First-principles data

DFT-HSE06 predicts that interstitial H near the interface of SiO2 on the polar faces of Al0.25Ga0.75N (1.0 Å into a-SiO2 from interface 1, where SiO2 meets the metal-polar (0001) face of Al0.25Ga0.75N, +1 charge: 1 O neighbour(s), -1 charge: 1 Ga neighbour(s)) (remark: one site in one model; a metastable level; the H stays a proton, with its electrons on the stack's own atoms; this method missed its lab check; includes rebonding) has a vertical charge transition level above the Al0.25Ga0.75N VBM (charge 0 → +1) of 1.89 eV, a relaxation energy after the vertical transition from charge 0 to +1 of 1.68 eV and a ΔQ (+1/0) of 10.8 amu^½ Å.
DFT-HSE06 gives N on O's site near the interface of Al2O3 on Al0.25Ga0.75N(0001) (0.7 Å into the amorphous Al2O3 from interface 1, the Ga face, (0001), of Al0.25Ga0.75N against Al2O3, at a site bonded to 2 Al + 1 Ga) (remark: one site in one model; this method missed its lab check) a vertical charge transition level above the Al0.25Ga0.75N VBM (charge 0 → -1) of 3.52 eV, a relaxation energy after the vertical transition from charge 0 to -1 of 1.08 eV, a vertical charge transition level above the Al0.25Ga0.75N VBM (charge -1 → 0) of 1.31 eV, a relaxation energy after the vertical transition from charge -1 to 0 of 1.14 eV and a ΔQ (0/-1) of 2.2 amu^½ Å.